Q: What does DFT-PBEsol give for neutral V_Ge (next to 4 Si) in ordered Sn₀.₁₂₅Si₀.₃₇₅Ge₀.₅ (space group No. 25) (supercell of 32 atoms)?
A: The mean outward displacement of first-shell atoms from the defect site is -0.461 Å and the maximum host-atom displacement Δr_max is 0.495 Å.

Task: estimate the DFT-r2SCAN result for AgBiMo₂O₈ (space group No. 82).
Answer: computed VBM–CBM gap 2.35 eV

Q: What does DFT (LDA) give for a film with its surfaces parallel to the (111) planes of CeAl₃ (about 10 Å thick, with magnesium in place of the outermost cerium)?
A: The work function Φ is 4.17 eV.

Task: estimate the DFT-r2SCAN result for the (010) surface of CaC2-II (space group C2/c) (4.1 Å film).
Answer: γ_surf 0.87 J/m2

Task: estimate the HSEsol result for Bi_Ti in a sheet of ordered Zr₀.₅Ti₀.₅PCl (site fraction 1/6).
Answer: computed energy gap between occupied and unoccupied states 0.672 eV, total spin magnetic moment of the cell 1 μ_B and maximum local spin moment 0.191 μ_B

Q: What does DFT-PBEsol give for TiTaSi₄ (space group No. 22)?
A: The mean atomic volume is 14.1 A^3/atom.

Task: estimate the DFT-PBE result for Se_S (next to 3 Cd and 1 Mn) in Cd₂MnS₃ (space group No. 156) (site fraction 1/12) (remark: not the ground state).
Answer: total spin magnetic moment of the cell 20 μ_B and maximum local spin moment 4.193 μ_B

Task: estimate the DFT-PBE result for the (010) facet of La₂OS₂ (space group No. 62) (thickness t = 8.2 Å).
Answer: E_vac − E_VBM 4.45 eV